* the gas-phase dissociative ionization e⁻ + SiF3(NH2) → SiF2(NH2)⁺ + F + 2 e⁻: PBE0-D3(BJ)//ωB97X-D3(BJ) (remark: not checked against measurements) 0 K thermochemical threshold energy 14.40 eV
* gas-phase dissociative ionization e⁻ + IrCp(C2H4)(CO) → IrCp(C2H4)⁺ + CO + 2 e⁻: PBE0-D3(BJ)//ωB97X-D3(BJ) (remark: not checked against measurements) 0 K thermochemical threshold energy 9.60 eV
* gas-phase dissociative electron attachment e⁻ + FeCpCl(CO) → FeCp(CO)⁻ + Cl: r2SCAN-D4//ωB97X-D3(BJ) (remark: not checked against measurements; a ground state's spin is unsure) 0 K thermochemical threshold energy 2.62 eV
* gas-phase ion-pair formation e⁻ + MoCp(OH) → MoCp⁺ + OH⁻ + e⁻: B2GP-PLYP-D3(BJ)//ωB97X-D3(BJ) (remark: not checked against measurements) 0 K thermochemical threshold energy 9.41 eV
* gas-phase ion-pair formation e⁻ + HfF(NMe2)3 → HfF(NMe2)2⁺ + NMe2⁻ + e⁻: B2GP-PLYP-D3(BJ)//ωB97X-D3(BJ) (remark: not checked against measurements) 0 K thermochemical threshold energy 9.63 eV
* gas-phase dissociative electron attachment e⁻ + SbMe2(NCO) → SbMe(NCO)⁻ + CH3: CCSD(T)//ωB97X-D3(BJ) (remark: not checked against measurements) 0 K thermochemical threshold energy 0.95 eV
* gas-phase ion-pair formation e⁻ + WF6(NMe3) → WF6⁻ + NMe3⁺ + e⁻: B2GP-PLYP-D3(BJ)//ωB97X-D3(BJ) (remark: not checked against measurements) 0 K thermochemical threshold energy 5.20 eV
* gas-phase dissociative ionization e⁻ + Ru(EtCp)(dmpd) → Ru(EtCp)⁺ + dmpd + 2 e⁻, dmpd: 2,4-dimethylpentadienyl: PBE0-D3(BJ)//ωB97X-D3(BJ) (remark: not checked against measurements) 0 K thermochemical threshold energy 10.61 eV
* the gas-phase dissociative ionization e⁻ + SnO(OH) → SnO + OH⁺ + 2 e⁻: CCSD(T)//ωB97X-D3(BJ) (remark: not checked against measurements) 0 K thermochemical threshold energy 14.66 eV
* gas-phase dissociative ionization e⁻ + SiH(OEt)2 → SiH(OEt)⁺ + OEt + 2 e⁻: PBE0-D3(BJ)//ωB97X-D3(BJ) (remark: not checked against measurements; a structure keeps a stray imaginary mode) 0 K thermochemical threshold energy 11.42 eV
* the gas-phase dissociative electron attachment e⁻ + TiCl2(NH2) → TiCl2 + NH2⁻: CCSD(T)//ωB97X-D3(BJ) (remark: not checked against measurements) 0 K thermochemical threshold energy 3.28 eV
* gas-phase reaction e + TaF3Cl → TaF2Cl + F⁺ + 2e: r2SCAN-D4//ωB97X-D3(BJ) (remark: not checked against measurements) 0 K thermochemical threshold energy 23.50 eV
* gas-phase reaction e + WSCl2 → WSCl + Cl⁺ + 2e: PBE0-D3(BJ)//ωB97X-D3(BJ) (remark: not checked against measurements; a ground state's spin is unsure) 0 K thermochemical threshold energy 17.50 eV
* gas-phase dissociative ionization e⁻ + Nb(NtBu)(NEt2) → Nb(NtBu)⁺ + NEt2 + 2 e⁻: PBE0-D3(BJ)//ωB97X-D3(BJ) (remark: not checked against measurements; a ground state's spin is unsure) 0 K thermochemical threshold energy 9.63 eV
* the gas-phase dissociative electron attachment e⁻ + PHF2 → PF2⁻ + H: r2SCAN-D4//ωB97X-D3(BJ) (remark: not checked against measurements) 0 K thermochemical threshold energy 2.42 eV
* gas-phase reaction e + WH2Cl → WHCl + H⁺ + 2e: ωB97M-V//ωB97X-D3(BJ) (remark: not checked against measurements) 0 K thermochemical threshold energy 16.44 eV